DFT results

| crystal | symmetry | functional | result |
|---|---|---|---|
| tetragonal BeKAsO4 | I-4 | HSE06 | calculated band gap 6.46 eV |
| monoclinic BeNaKCl4 | P2_1/m | r2SCAN+rVV10 | quadrupole coupling size (Na) 1.02 MHz; highest NQR line (Na) 0.542 MHz; field gradient Vzz (Be) -0.05 ×10²¹ V/m²; field gradient's asymmetry (Be) 0.19; quadrupole coupling size (Be) 0.064 MHz; highest NQR line (Be) 0.032 MHz |
| hexagonal Ga3Zr5S | P6_3/mcm | r2SCAN | states at the Fermi level 0.59 per eV per atom |
| orthorhombic Rh2YSi | Cmcm | r2SCAN | bulk modulus 157 GPa |
| monoclinic VZn2IO7 | Pc | r2SCAN | elastic constant (C44) 33.0 GPa; elastic constant (C55) 32.9 GPa; elastic constant (C66) 36.2 GPa; elastic constant (C15) 17.4 GPa; elastic constant (C25) 0.9 GPa; elastic constant (C35) 3.3 GPa |
| La5Mg4Ag4 | I4/m | r2SCAN | permittivity at 633 nm (ε1) -9.1; permittivity at 633 nm (ε2) 17 |
| rhombohedral ScCu3Te3 | R-3 | r2SCAN + spin-orbit coupling | valence split off energy 0.59 eV; valence spin splitting 0.00 meV; valence spin splitting coefficient α 0.00 eV Å; conduction spin splitting 0.00 meV; conduction spin splitting coefficient α 0.00 eV Å |
| VCr3Mn2 | Cm | r2SCAN | log moment slope with log volume 1.44; hydrostatic bulk modulus 81.9 GPa |
| monoclinic Zr2Hf2N3 | C2/m | r2SCAN | interband ε2 (0.5 eV) 36; interband ε2 (0.75 eV) 43; interband ε2 (1 eV) 35; interband ε2 (1.25 eV) 31; interband ε2 (1.5 eV) 27; interband ε2 (2 eV) 24 |
| Ra2OIF | C2/m | r2SCAN+rVV10 | hole mass (along b) 1.8 m_e |
| tetragonal Ir2Ta2La | I4/mmm | r2SCAN | mean interband ε2 from 800 to 2500 nm 21 |
| rhombohedral ScCu3S3 | R-3 | r2SCAN | bulk modulus 89 GPa |
| rhombohedral Mo6TmSe8 | R-3 | r2SCAN | elastic constant (C11) 111 GPa; elastic constant (C12) 49.5 GPa; elastic constant (C13) 59.9 GPa; elastic constant (C33) 213 GPa; elastic constant (C44) 47.6 GPa; elastic constant (C14) 14.7 GPa |
| La2CdSi2 | P4/mbm | r2SCAN | resistivity times mean free path along worst axis 34.9 ×10⁻¹⁶ Ω m² |
| monoclinic ZnCuSrF6 | C2 | r2SCAN+U | mean Bader charge (Sr) 1.76 e; mean Bader charge (Cu) 1.45 e; mean Bader charge (Zn) 1.51 e; mean Bader charge (F) -0.79 e |
| orthorhombic Zn2OsSc3 | Cmmm | r2SCAN | permittivity at 633 nm (ε1) 12; permittivity at 633 nm (ε2) 17 |